Calculations on an O atom (bonded to 3 In and 1 Ga; 3.29 Å from the defect) at an O vacancy (charge 0; the missing O was bonded to 3 In; nearest metals In at 1.6 Å, In at 2.2 Å, In at 2.6 Å, In at 2.8 Å and Ga at 3.0 Å) in amorphous In-Ga-O with In:Ga = 3:1 with DFT-r2SCAN (remark: not checked against measurements; a learned potential made the glass; with the core hole its sign may differ) yield an O 1s binding energy shift without final-state effects, relative to the O average in the defect-free film of 0.03 eV and an O 1s binding energy shift in the initial-state approximation, relative to the same atom without the defect of 0.01 eV.

With RPBE//r2SCAN+rVV10, we obtain for the etch step (*O)3SnF + HF(g) → (*O)2SnF2···*OH (HF adding across the Sn-O back bond; Sn in place of the reacting Si atom) on (101) surface of α-cristobalite SiO₂ with a single-silanol density of 4.9 nm⁻² (supercell cross-section 1.63 nm²) (remark: r2SCAN+rVV10 missed its lab check on barriers; the product has a lower form) an activation energy of the reverse reaction of 0.44 eV.

With rev-vdW-DF2, we obtain for Co(Me-amd)2 adsorbed on Si-terminated CoSi2(111) precovered with 5.4 CH3 per nm² (1.49 nm² cell, Me-amd: N,N'-dimethylacetamidinate) (remark: the surface itself rearranges; an adsorbed state may be short-lived) a shortest adsorbate-to-substrate Co–Si bond distance of 2.09 angstrom, a d_min(Co_ads-Co_surf) of 2.58 angstrom, a shortest adsorbate-to-substrate N–Si bond distance of 1.84 angstrom, a longest carbon-nitrogen bond length in the adsorbate of 1.46 angstrom, an adsorbate C–C bond length of 1.51 angstrom and a longest cobalt-nitrogen bond length in the adsorbate of 1.95 angstrom.

Calculations on a shorted capacitor of polar (Pca21) Hf0.5Zr0.5O2 (111) between Pt(111) electrodes (6 cation planes thick, ordered alloy, fcc Pt strained to fit the film, abrupt single-domain model, polarization counted from cubic fluorite, with Si in place of all the outermost cations at its top interface, polarized toward the top interface) with r2SCAN+rVV10 (remark: not checked against measurements; an electrode reconstructed; rough, as the potential in the film isn't linear) yield a mid-film electric displacement of 26.4 μC cm⁻².